{"compound": "YCu2BiO2Se2", "space_group": "#35", "system": "Cmm2 atomic arrangement", "method": "SevenNet-0 (machine-learned potential)", "average volume per atom [Å³ per atom]": 17.1}
{"compound": "K2SnAs2", "space_group": "#72", "method": "PBEsol", "CBM effective mass [mₑ]": 0.16}
{"compound": "Au3BiTe4", "space_group": "#139", "method": "PET-MAD-S 1.6 (machine-learned potential)", "polycrystalline shear modulus in the Voigt-Reuss-Hill approximation [GPa]": 25.59, "Young's modulus (Voigt–Reuss–Hill average) [GPa]": 67.54, "single-crystal elastic constant C11 [GPa]": 111.9, "single-crystal elastic constant C12 [GPa]": 33.33, "single-crystal elastic constant C13 [GPa]": 34.16, "single-crystal elastic constant C33 [GPa]": 135.9}
{"compound": "Ta2ZrTiSi4", "space_group": "Pm", "method": "PET-OMAD-S (machine-learned potential)", "remark": "without LO-TO splitting", "ω_max(Γ) [cm^-1]": 442}
{"compound": "ZrMoSi", "space_group": "Pnma", "system": "+1.5% biaxial strain in the (001) plane, other dimensions held", "method": "r²SCAN", "average nearest-neighbor distance ⟨dNN⟩ [angstrom]": 2.626, "min. Zr–1NN distance [angstrom]": 2.789, "maximum distance from Zr to its first-shell neighbors [angstrom]": 3.112}
{"compound": "AgSbF4", "space_group": "P4/mmm", "method": "HSE06", "a-axis lattice constant [angstrom]": 3.877, "c-axis length [angstrom]": 5.926, "mass density [g/cm³]": 5.698, "average nearest-neighbor distance ⟨dNN⟩ [angstrom]": 2.364}
{"compound": "LuHf2NbO8", "space_group": "#119", "method": "RS-DDH", "calculated minimum direct band gap [eV]": 4.617}
{"compound": "Pd4Ag", "space_group": "R-3m", "method": "PBEsol", "DOS within ~0.2 eV of EF [states/eV per atom]": 1.630}
{"compound": "ordered GaSCl0.5I0.5", "space_group": "#25", "system": "in the Cr2S2ClI lattice", "method": "HSE06", "calculated minimum direct band gap [eV]": 1.792}
{"compound": "C4Cl6Ge2O4Ru", "space_group": "P21/c", "system": "at 1 GPa", "method": "HSE06+D3", "calculated minimum direct band gap [eV]": 4.430}
{"compound": "C2H6Zn", "space_group": "#14", "system": "at a pressure of 2 GPa", "method": "HSE06+D3", "a-axis lattice constant [angstrom]": 3.723, "cell length b [angstrom]": 6.634, "c-axis length [angstrom]": 7.048, "mass density [g/cm³]": 2.081, "average nearest-neighbor distance ⟨dNN⟩ [angstrom]": 1.184}
{"compound": "Pt3Al5", "space_group": "#12", "method": "PBEsol", "DOS within ~0.2 eV of EF [states/eV per atom]": 0.288}
{"compound": "VCo4Si5", "space_group": "#156", "method": "HSE06", "average volume per atom [Å³ per atom]": 12.5}
{"compound": "W2IrPt", "space_group": "#47", "method": "HSE06", "DOS within ~0.2 eV of EF [states/eV per atom]": 0.387, "average Fermi velocity [10⁵ m/s]": 6.726}
{"compound": "Pt4AgPdPb2", "space_group": "#12", "system": "in the Pt4AgPdGe2 lattice", "method": "LDA", "DOS within ~0.2 eV of EF [states/eV per atom]": 0.334}
{"compound": "EuMg5", "space_group": "#191", "method": "HSE12s", "total magnetic moment per atom [Bohr magnetons per atom]": 1.21}